{"compound": "SiH3SiH2SiH2* dissociation into SiH2SiH2* and SiH3* on the Co/Si-terminated CoSi2(110) surface", "method": "harmonic transition-state theory on optB88-vdW//rev-vdW-DF2", "remark": "the same calculation in rev-vdW-DF2 missed its lab check on barriers; a bond is so stretched that an adsorbate may be little more than its pieces; the barrier may be far too high, as the path may not begin at the reactant's lowest pose; no saddle, as the path falls straight to the products", "200 °C forward rate constant, log10(k/s⁻¹)": 7.5, "300 °C forward rate constant, log10(k/s⁻¹)": 8.3, "400 °C forward rate constant, log10(k/s⁻¹)": 8.9}
{"compound": "the reaction Ir(MeCp)(cod)* → Ir(MeCp)* + cod* on Ir(211) precovered with 7.7 CO per nm²", "system": "1.82 nm² cell, cod: 1,5-cyclooctadiene", "method": "harmonic transition-state theory on rev-vdW-DF2", "remark": "this method missed its lab check on clean surfaces' barriers; a lower path may have been missed; DFT didn't follow the whole path; may be too fast, as any rise to the separated fragments isn't counted", "200 °C forward rate constant, log10(k/s⁻¹)": -3.3, "300 °C forward rate constant, log10(k/s⁻¹)": -0.5, "400 °C forward rate constant, log10(k/s⁻¹)": 1.4, "log10 of the reactive sticking coefficient at 300 °C, neglecting site blocking by the layer": -7.7}
{"compound": "reaction SiH3N(CH3)2* → SiH2N(CH3)2* + H* on Si-terminated MnP-type RhSi(011) (axes b < a < c) precovered with 10.1 F per nm²", "system": "slab cell with a surface area of 1.58 nm²", "method": "harmonic transition-state theory on RPBE//rev-vdW-DF2", "remark": "the surface itself rearranges; the layer rearranges into a lower form than its reference; it may split as it lands; the layer has a lower arrangement that the search missed; counts from the reactant's rearranged layer; may include a further rebuilding of the surface; may be too fast, as any rise to the separated fragments isn't counted", "200 °C forward rate constant, log10(k/s⁻¹)": 9.1, "300 °C forward rate constant, log10(k/s⁻¹)": 9.7, "400 °C forward rate constant, log10(k/s⁻¹)": 10.2}
{"compound": "adsorbed Ta(CH3)3Cl2 reacting with adsorbed H to give adsorbed Ta(CH3)2Cl2 plus adsorbed CH4 on the Al-terminated (110) surface of Al3Ta precovered with 17.2 H per nm²", "system": "slab cell with a surface area of 1.4 nm²", "method": "harmonic transition-state theory on optB88-vdW//rev-vdW-DF2", "remark": "the same calculation in rev-vdW-DF2 missed its lab check on clean surfaces' barriers; the surface itself rearranges; the layer rearranges into a higher form than its reference, and a lower one may exist; the barrier may be too high, as the path starts above the reactants' lowest state; the search may have missed a lower arrangement of the layer; may include a further rebuilding of the surface; may be too fast, as any rise to the separated fragments isn't counted", "log10 k_fwd (s⁻¹ per site, unit coverages) at 200 °C": -16.9, "log10 k_fwd (s⁻¹ per site, unit coverages) at 300 °C": -11.6, "log10 k_fwd (s⁻¹ per site, unit coverages) at 400 °C": -7.9}
{"compound": "reaction Al(CH3)(Cp)* → Al(Cp)* + CH3* on Al-terminated D023-ZrAl3(110)", "method": "harmonic transition-state theory on rev-vdW-DF2", "remark": "this method missed its lab check on barriers", "200 °C forward rate constant, log10(k/s⁻¹)": 12.1, "300 °C forward rate constant, log10(k/s⁻¹)": 12.2, "400 °C forward rate constant, log10(k/s⁻¹)": 12.3, "lg(k_rev/s⁻¹) at 300 °C, site-normalised, unit coverages": 11.0}
{"compound": "reaction Ru(Me-amd)2(CO)2* → Ru(CH3NC(CH3)NCH2)(Me-amd)(CO)2* + H* on Ru(10-15) precovered with 5.9 Al per nm²", "system": "1.69 nm² cell, Me-amd: N,N'-dimethylacetamidinate", "method": "harmonic transition-state theory on optB88-vdW//rev-vdW-DF2", "remark": "the same calculation in rev-vdW-DF2 missed its lab check on clean surfaces' barriers; may be too fast, as any rise to the separated fragments isn't counted", "200 °C forward rate constant, log10(k/s⁻¹)": 6.5, "300 °C forward rate constant, log10(k/s⁻¹)": 7.8, "400 °C forward rate constant, log10(k/s⁻¹)": 8.8, "reactive sticking coefficient at 300 °C (log10)": 0.0}
{"compound": "surface reaction MoOF4_ads → MoOF3_ads + F_ads on Mo(110) with 14.3 × 10¹⁴ cm⁻² of preadsorbed Zn", "system": "slab cell with a surface area of 1.12 nm²", "method": "harmonic transition-state theory on optB88-vdW//rev-vdW-DF2", "remark": "the same calculation in rev-vdW-DF2 missed its lab check on clean surfaces' barriers; DFT didn't follow the whole path; may be too fast, as any rise to the separated fragments isn't counted", "200 °C forward rate constant, log10(k/s⁻¹)": 5.8, "300 °C forward rate constant, log10(k/s⁻¹)": 7.1, "400 °C forward rate constant, log10(k/s⁻¹)": 8.0, "reactive sticking coefficient at 300 °C (log10)": 0.0}
{"compound": "reaction NiCp(NO)* → Ni(cyclo[CCHCHCHCH])(NO)* + H* on Ni-terminated δ-Ni2Si(100) (axes b < a < c) precovered with 13.4 Si per nm²", "system": "slab cell with a surface area of 1.05 nm²", "method": "harmonic transition-state theory on optB88-vdW//rev-vdW-DF2", "remark": "the same calculation in rev-vdW-DF2 missed its lab check on clean surfaces' barriers; an adsorbed state may be short-lived; the surface itself rearranges; may be too fast, as any rise to the separated fragments isn't counted", "200 °C forward rate constant, log10(k/s⁻¹)": -5.2, "300 °C forward rate constant, log10(k/s⁻¹)": -2.1, "400 °C forward rate constant, log10(k/s⁻¹)": 0.0}
{"compound": "reaction Zr(CH3O)(MeCp)* → Zr(MeCp)* + CH3O* on Si-terminated ZrSi2(021) (axes c < a < b)", "method": "harmonic transition-state theory on rev-vdW-DF2", "remark": "this method missed its lab check on barriers", "200 °C forward rate constant, log10(k/s⁻¹)": 5.9, "300 °C forward rate constant, log10(k/s⁻¹)": 7.2, "400 °C forward rate constant, log10(k/s⁻¹)": 8.1, "lg(k_rev/s⁻¹) at 300 °C, site-normalised, unit coverages": 3.8}
{"compound": "reaction Al(EtCp)(CH3)* → Al(CH3)* + (EtCp)* on Al-terminated NiAl(100)", "method": "harmonic transition-state theory on rev-vdW-DF2", "remark": "this method missed its lab check on barriers; an adsorbate's ring lies on the surface, and has nearly left its metal", "200 °C forward rate constant, log10(k/s⁻¹)": 9.7, "300 °C forward rate constant, log10(k/s⁻¹)": 10.4, "400 °C forward rate constant, log10(k/s⁻¹)": 10.9}
{"compound": "surface reaction SiH3N(CH3)2(ad) → N(CH3)2(ad) + SiH3(ad) on Si-terminated NbSi2(10-12) after deposition of 13.7 Si atoms/nm²", "system": "slab cell with a surface area of 1.53 nm²", "method": "harmonic transition-state theory on r²SCAN+rVV10//rev-vdW-DF2", "remark": "the same calculation in rev-vdW-DF2 missed its lab check on clean surfaces' barriers; the surface itself rearranges; the layer has a lower arrangement that the search missed", "200 °C forward rate constant, log10(k/s⁻¹)": 6.8, "300 °C forward rate constant, log10(k/s⁻¹)": 7.8, "400 °C forward rate constant, log10(k/s⁻¹)": 8.5}
{"compound": "the reaction Rh(CH2CHCH2)(CH2CHCH)* → Rh(CH2CHCH2)* + CH2CHCH* on Al/Rh-terminated RhAl(110) precovered with 3.0 I per nm²", "system": "1.01 nm² cell", "method": "harmonic transition-state theory on RPBE//rev-vdW-DF2", "remark": "the barrier may be too high, as the path starts above the reactants' lowest state; the saddle has no imaginary mode on a rigid slab; the barrier may be too low, as DFT didn't follow the whole path", "200 °C forward rate constant, log10(k/s⁻¹)": -2.2, "300 °C forward rate constant, log10(k/s⁻¹)": 0.5, "400 °C forward rate constant, log10(k/s⁻¹)": 2.3, "lg(k_rev/s⁻¹) at 300 °C, site-normalised, unit coverages": 1.2}
{"compound": "the reaction CHCHCHCHC* → CHCHCHC* + CH* on Al/Cu-terminated η2-CuAl(001) (axes b < c < a)", "method": "harmonic transition-state theory on rev-vdW-DF2", "remark": "this method missed its lab check on barriers", "200 °C forward rate constant, log10(k/s⁻¹)": -2.2, "300 °C forward rate constant, log10(k/s⁻¹)": 0.4, "400 °C forward rate constant, log10(k/s⁻¹)": 2.3, "lg(k_rev/s⁻¹) at 300 °C, site-normalised, unit coverages": 3.3}
{"compound": "dissociation of adsorbed C2H6 into 2 adsorbed CH3 on Pt(111)", "method": "harmonic transition-state theory on optB88-vdW//rev-vdW-DF2", "remark": "the same calculation in rev-vdW-DF2 missed its lab check on barriers", "200 °C forward rate constant, log10(k/s⁻¹)": -12.6, "300 °C forward rate constant, log10(k/s⁻¹)": -8.4, "400 °C forward rate constant, log10(k/s⁻¹)": -5.4, "lg(k_rev/s⁻¹) at 300 °C, site-normalised, unit coverages": -9.0, "reactive sticking coefficient at 300 °C (log10)": -19.5}
{"compound": "reaction Ti(cyclo[CCHCHCHCH])Cl3* → TiCl3* + cyclo[CCHCHCHCH]* on Si/Ti-terminated C54-TiSi2(131) (axes a < b < c)", "method": "harmonic transition-state theory on RPBE//rev-vdW-DF2", "remark": "an adsorbate's ring lies on the surface, and has nearly left its metal; close to its periodic image, so may depend on the cell's size; the saddle has no imaginary mode on a rigid slab; the barrier may be too low, as DFT didn't follow the whole path; the saddle is mainly another motion than the bond's breaking", "200 °C forward rate constant, log10(k/s⁻¹)": -0.3, "300 °C forward rate constant, log10(k/s⁻¹)": 2.0, "400 °C forward rate constant, log10(k/s⁻¹)": 3.6}
{"compound": "CH3C(O)CHCCH_ad → CH2C(O)CHCCH_ad + H_ad on the (010) facet of ScSi terminated by both Sc and Si (axis lengths c < a < b)", "method": "harmonic transition-state theory on rev-vdW-DF2", "remark": "this method missed its lab check on barriers", "200 °C forward rate constant, log10(k/s⁻¹)": 3.5, "300 °C forward rate constant, log10(k/s⁻¹)": 5.0, "400 °C forward rate constant, log10(k/s⁻¹)": 6.1, "lg(k_rev/s⁻¹) at 300 °C, site-normalised, unit coverages": 5.4}